Q: What does HSE06 give for VRh (space group P2/m, monoclinic) (+2% (001) biaxial strain)?
A: The calculated VBM–CBM gap is 0.0 eV.

Task: estimate the BEEF-vdW result for TiVGe (space group Pmmn, orthorhombic).
Answer: calculated VBM–CBM gap 0.0 eV

Task: estimate the HSE06 result for Ba2BiSbO5 (space group P21, monoclinic).
Answer: calculated VBM–CBM gap 3.0 eV

Q: What does HISS give for Fr2MnI4Cl2 (space group I4/mmm, tetragonal) (remark: doubtful: the run may have ended in a false, metastable or unconverged electronic or spin state)?
A: The calculated VBM–CBM gap is 0.0 eV.

Task: estimate the r2SCAN result for ordered Mg0.5Zn0.5SiN2 (space group I-4, tetragonal).
Answer: calculated VBM–CBM gap 3.8 eV

Q: What does r2SCAN0 give for gamma′-GaSe?
A: The calculated VBM–CBM gap is 2.6 eV.
In experiments on GaSe (phase not stated), the band gap is 2.09 eV (298 K).

Task: estimate the r2SCANh result for Ca2MgN2 (space group C2/m, monoclinic) (-1% (001) biaxial strain).
Answer: calculated VBM–CBM gap 1.2 eV

Q: What does PBEsol0 give for ZnSe (space group P3m1, trigonal)?
A: The calculated VBM–CBM gap is 3.0 eV.
Experimentally, ZnSe (F-43m) has a band gap of 2.58 eV (298 K).

Task: estimate the r2SCAN result for Ga3InNAs3 (space group Amm2, orthorhombic).
Answer: calculated VBM–CBM gap 0.0 eV

Q: What does rVV10 give for SnMo2S5Se (space group Cm, monoclinic)?
A: The calculated VBM–CBM gap is 0.0 eV.

Q: What does HSE06 give for Cu3TaS2Te2 (space group Cmm2, orthorhombic)?
A: The calculated VBM–CBM gap is 2.0 eV.

Task: estimate the HSE06 result for Rb2PdF3Br (space group Amm2, orthorhombic) (in the K2PdF3Br lattice).
Answer: calculated VBM–CBM gap 2.8 eV